Al9Si2O16(BO3) in Cm by r²SCAN => mean net atomic charge of Al from Bader analysis 2.59 e, mean net atomic charge of Si from Bader analysis 3.34 e, mean net atomic charge of B from Bader analysis 2.43 e, mean net atomic charge of O from Bader analysis -1.71 e
Hf2ZrZn9 in R-3m by r²SCAN => mean net atomic charge of Hf from Bader analysis 1.23 e, mean net atomic charge of Zr from Bader analysis 1.35 e, mean net atomic charge of Zn from Bader analysis -0.42 e
SrCa2CrF8 in Pmmm by r2SCAN+U => mean net atomic charge of Sr from Bader analysis 1.71 e, mean net atomic charge of Ca from Bader analysis 1.69 e, mean net atomic charge of Cr from Bader analysis 1.64 e, mean net atomic charge of F from Bader analysis -0.84 e
ScRhAu2 in I4/mmm by r²SCAN => mean net atomic charge of Sc from Bader analysis 1.67 e, mean net atomic charge of Rh from Bader analysis -0.52 e, mean net atomic charge of Au from Bader analysis -0.57 e
SrFeBP2O8(OH)2 in C2/c by r2SCAN+U => mean net atomic charge of Sr from Bader analysis 1.71 e, mean net atomic charge of Fe from Bader analysis 2.05 e, mean net atomic charge of H from Bader analysis 0.65 e, mean net atomic charge of B from Bader analysis 2.45 e, mean net atomic charge of P from Bader analysis 3.88 e, mean net atomic charge of O from Bader analysis -1.53 e
PSe in P21/c by r2SCAN+rVV10 => mean net atomic charge of P from Bader analysis 0.25 e, mean net atomic charge of Se from Bader analysis -0.25 e
ScAuP2 in P4/nmm by r²SCAN => mean net atomic charge of Sc from Bader analysis 1.68 e, mean net atomic charge of Au from Bader analysis -0.16 e, mean net atomic charge of P from Bader analysis -0.76 e
ScTiSnN in P63mc by r²SCAN => mean net atomic charge of Sc from Bader analysis 1.53 e, mean net atomic charge of Ti from Bader analysis 1.47 e, mean net atomic charge of Sn from Bader analysis -1.01 e, mean net atomic charge of N from Bader analysis -1.99 e
RbInCrCl6 in C2 by r2SCAN+U+rVV10 => mean net atomic charge of Rb from Bader analysis 0.89 e, mean net atomic charge of In from Bader analysis 1.75 e, mean net atomic charge of Cr from Bader analysis 1.40 e, mean net atomic charge of Cl from Bader analysis -0.67 e
Zn3Ga6Sn in Cmc21 by r²SCAN => mean net atomic charge of Zn from Bader analysis 0.04 e, mean net atomic charge of Ga from Bader analysis -0.03 e, mean net atomic charge of Sn from Bader analysis 0.05 e
C12H18N4O6U in P-1 by r2SCAN+rVV10 => mean net atomic charge of N from Bader analysis -1.32 e, mean net atomic charge of H from Bader analysis 0.09 e, mean net atomic charge of U from Bader analysis 3.03 e, mean net atomic charge of C from Bader analysis 0.63 e, mean net atomic charge of O from Bader analysis -1.14 e
BiCuW2O8 in P-1 by r²SCAN => mean net atomic charge of Bi from Bader analysis 2.15 e, mean net atomic charge of Cu from Bader analysis 0.83 e, mean net atomic charge of W from Bader analysis 3.06 e, mean net atomic charge of O from Bader analysis -1.14 e
Ni2InAs in Pbcm by r²SCAN => mean net atomic charge of Ni from Bader analysis -0.12 e, mean net atomic charge of In from Bader analysis 0.46 e, mean net atomic charge of As from Bader analysis -0.22 e
CsInNpBr6 in P312 by r2SCAN+U => mean net atomic charge of Cs from Bader analysis 0.89 e, mean net atomic charge of In from Bader analysis 0.78 e, mean net atomic charge of Np from Bader analysis 2.17 e, mean net atomic charge of Br from Bader analysis -0.64 e
K2LiGaSb2 in Ibam by r2SCAN+rVV10 => mean net atomic charge of K from Bader analysis 0.75 e, mean net atomic charge of Li from Bader analysis 0.87 e, mean net atomic charge of Ga from Bader analysis 0.30 e, mean net atomic charge of Sb from Bader analysis -1.33 e
SrPt2CuGa in I-4m2 by r²SCAN => mean net atomic charge of Sr from Bader analysis 1.44 e, mean net atomic charge of Pt from Bader analysis -1.09 e, mean net atomic charge of Cu from Bader analysis 0.17 e, mean net atomic charge of Ga from Bader analysis 0.57 e